Simulation summary

Calculations on zinc-blende SiGe in F-43m with DFT-HSE06 yield a theoretical VBM–CBM gap of 1.1 eV. Experimentally, Si0.5Ge0.5 (alloy, amorphous) has an optical gap of 1.43 eV (film, hydrogenated a-Si,Ge:H, about 50 at.% Ge, magnetron sputtered, Tauc plot).
With PBEsol0, we obtain for a 2D form of CdCl2-type CoCl2 in R-3m (layer number N = 1) an EA of 3.8 eV.
Calculations on neutral zinc on the indium site in spinel ZnIn2O4 in Fd-3m (28-atom simulation cell, with respect to the elemental phases) with PBE+D3(BJ) (remark: doubtful: it includes the strain energy of another functional's geometry) yield an E_form of 2.1 eV.
With WC, we obtain for a CsSrBr3(001) slab in Pnma (film thickness 8.1 Å) an EA of 1.5 eV.
With DFT (LDA), we obtain for a TiTaNbC3(11-20) slab in P3m1 (film thickness 4.6 Å) a γ_surf of 4.0 J/m^2.
Calculations on the (010) surface of CaHfSi2 in Amm2 (10.0 Å film) with DFT (LDA) yield a γ_surf of 1.8 J/m^2.
Calculations on CaZn5O6 in P3m1 with HSEsol yield a theoretical maximum gap around the Fermi energy of 2.403 eV and a theoretical ε(lowest unoccupied) − ε(highest occupied) of 2.403 eV.
Calculations on a MgSnO2(010) slab in P21/m (film thickness 5.3 Å) with DFT (LDA) yield an ionization potential of 4.8 eV.